silver ruthenium bromide Ag2RuBr6, neutral Ag monovacancy in a sheet, supercell of 36 atoms by PBEsol => work function 6.01 eV
indium gallium nitride In6GaN7 (space group R-3), neutral interstitial H, 28-atom cell, chemical potentials of the pure elements by LDA (remark: doubtful: it includes the strain energy of another functional's geometry) => energy of formation 0.26 eV
Ru-Co-Ni compound Ru3Co2Ni (space group P3m1), (11-20) surface, film thickness 6.6 Å by PBEsol => surface formation energy 3.15 J m⁻²
lanthanum tin oxide La4Sn2O (space group I4/mmm), (1 0 0) surface, film thickness 4.8 Å by r2SCAN+D3(BJ)-ATM => work function 2.84 eV
zirconium oxide Zr3O (space group R-3c), substitutional Co impurity at the Zr site, substituted fraction x = 1/24 by HSE06 (remark: doubtful: it includes the strain energy of another functional's geometry) => substitutional energy 1.74 eV
Au-Ga-Sn compound Au4Ga3Sn3 (space group P3m1), neutral Au antisite on the Sn site (site 1 of 3), supercell of 40 atoms by r²SCAN => near-Fermi-level density of states (DOS, window half-width ≈ 0.4 eV) 0.349 states/eV per atom
rubidium manganese bromide Rb3Mn2Br7 (space group I4/mmm) by PBEsol (remark: not the ground state) => calculated largest energy gap near the Fermi level 0.734 eV, calculated HOMO-LUMO gap 0.734 eV
ZnMoO4 (space group P2/c), Re substituting for Zn, 1 in 4 by PBEsol (remark: doubtful) => total spin moment per cell 0.500 Bohr magnetons
Ti2Nb4Mo8AlAg (space group C2/m) by PBEsol => calculated band gap 0.00 eV
perovskite potassium nickel trifluoride, substitutional Tl impurity at the K site, substituted fraction x = 1/6 by r²SCAN => a-axis lattice constant 4.007 Å, doped-site bond distance d_avg, averaged over the 12 nearest neighbours 2.867 Å, relative change in mean atomic volume 1.016 %
Sn2Ge2S3Se5 (space group Pm), 2D form, layer count 1 by r2SCAN+rVV10 => cleavage energy Ecl 0.28 J m⁻²
HgGa2Se2 (space group C2/m) by TM (remark: doubtful) => CBM effective mass 0.26 m₀
barium tungstate (space group C2/c), substitutional Sn impurity at the W site, substituted fraction x = 1/4 by r²SCAN => calculated largest energy gap near the Fermi level 3.035 eV, calculated HOMO-LUMO gap 0.932 eV
silver thioarsenate (space group Pmn21) by HSE06 (remark: doubtful) => calculated largest energy gap near the Fermi level 1.652 eV
cesium cadmium tin telluride Cs2Cd2SnTe4 (space group C2/m) by r²SCAN => reciprocal of the direction-averaged inverse hole effective mass 0.841 m₀
Ge2SnSi2C3 (space group P1) by PET-MAD-S 1.6 (machine-learned potential) => polycrystalline transverse sound velocity 4.065 km/s, Debye temperature from elastic constants 552.3 K